Calculated properties

HgCu₂SiSe₄ in I-42m, -4.5% biaxial strain in the (001) plane, other dimensions held by HSE -> mean nearest-neighbour (NN) spacing 2.320 Å, shortest Se–X distance (X in the first shell) 2.252 Å, longest Se bond length in the first coordination shell 2.590 Å
Si₆GeCSn₄ in C2 by r²SCAN -> electronic DOS in a window of about ±0.4 eV centered on the Fermi energy 0.101 states/eV per atom
Al₆InSb₃As₄ in C2/m by GGA-PBEsol -> cell volume per atom 20.8 Å³ per atom
Ni₅ZrAs in P4/mmm, on the lattice of ZrPd5As by GGA-PBEsol -> electronic DOS in a window of about ±0.2 eV centered on the Fermi energy 0.586 states/eV per atom
Pt7Au in Fm-3m by EAM (force field) -> modulus of rigidity (Hill average) 52.43 GPa, VRH-averaged elastic modulus E 147.6 GPa, elastic constant C11 316.9 GPa, elastic constant C12 242.1 GPa, elastic constant C44 65.70 GPa, Hill-averaged Poisson ratio 0.408
Pt₃SiGe in Cmcm by DFT-LDA (remark: doubtful: it includes the strain energy of another functional's geometry) -> E_mix (ref. Pt₃Ge₂ and Pt₃Si₂, both Cmcm) -13.64 meV per atom
Zn₂Pt₃V in P4/mmm by HSE -> calculated bandgap energy 0.00 eV
RuNb₂Ti₂ in R-3m by MS0 -> electronic DOS in a window of about ±0.4 eV centered on the Fermi energy 1.046 states/eV per atom
LiGeTaO₅ in C2/c by DSH+SOC -> calculated Eg (direct) 6.696 eV
Pb₂SrTe₃ in P-3m1 by r²SCAN -> ρ_calc 6.801 g/cm³, mean nearest-neighbour (NN) spacing 3.293 Å, lattice constant a 4.667 Å, lattice constant c 11.45 Å, average distance from the Pb site to its 6 nearest neighbors 3.285 Å
Rb₂Cs₄PAs in P-6m2 by r2SCAN+SOC -> cell volume per atom 45.2 Å³ per atom
Zn3HgS3Te in Pmm2, on the lattice of Cd3HgS3Te by r²SCAN (remark: without LO-TO splitting) -> ω_max(Γ) 243 1/cm
Ga₃ScZn₂O₈ in R-3m by GW (G0W0@r2SCAN) -> calculated Eg (direct) 4.773 eV
Pt₂Ta₅Ti in P-4m2 by WC -> electronic DOS in a window of about ±0.2 eV centered on the Fermi energy 0.760 states/eV per atom
Rb2SnH6 in P-3m1 by GGA-PBEsol -> cell volume per atom 15.3 Å³ per atom
BiLiS in P2₁/m by rSCAN (remark: doubtful: it includes the strain energy of another functional's geometry) -> ΔEf -0.81 eV atom⁻¹
LaPtIn3 in I4mm, +2% biaxial strain in the (001) plane by GGA-PBEsol (remark: without LO-TO splitting) -> ω_max(Γ) 196 1/cm
Li2HgSnSSe3 in Cm by GGA-PBEsol -> lowest zone-center optical phonon frequency (negative if imaginary) 38.90 1/cm
MgHgS2 in R-3m, +0.5% biaxial strain in the (0001) plane by SCAN+rVV10 -> cell volume per atom 23.8 Å³ per atom
Al₃InN₂As₂ in P3m1 by PET-OMAD-S (machine-learned potential) -> modulus of rigidity (Hill average) 28.12 GPa, VRH-averaged elastic modulus E 76.73 GPa, elastic constant C11 127.5 GPa, elastic constant C12 79.35 GPa, elastic constant C13 63.07 GPa, elastic constant C33 187.1 GPa
Ti₃ZrHf₂N₆ in C2/m, at 12 GPa by HSE -> electronic DOS in a window of about ±0.4 eV centered on the Fermi energy 0.301 states/eV per atom
Lu3C in Immm, on the lattice of Y3C by PET-OMat-S (machine-learned potential) -> lowest zone-center optical phonon frequency (negative if imaginary) 82.25 1/cm
MnCu₂SiSe₄ in I-42m, on the lattice of Cu2CdSiSe4 by r²SCAN (remark: without LO-TO splitting) -> ω_max(Γ) 385 1/cm
TlTeS in P1, +1.5% biaxial strain in the (001) plane by r²SCAN -> cell volume per atom 32.4 Å³ per atom